Computed values

| formula | case | theory | remark | m_spin(coated FM slab) − m_spin(uncoated FM slab) [μB per molecule] |
|---|---|---|---|---|
| clean nickel (111) surface | ordered monolayer of the thiol C6HF5S (R-SH → RS* + ½ H2, R = pentafluorophenyl), packing density 3.85 molecules/nm², 2 per supercell | r²SCAN+rVV10 on rev-vdW-DF2 geometries | not checked against measurements; uncertain by about 0.2 μB | -0.6 |
| clean cobalt (0001) surface | ordered monolayer of the sulfonic acid C10H5F17O3S (R-SO3H → RSO3* + ½ H2, R = 1H,1H,2H,2H-perfluorodecyl), packing density 2.72 molecules/nm², 1 per supercell | rev-vdW-DF2 | not checked against measurements; uncertain by about 0.2 μB | 0.0 |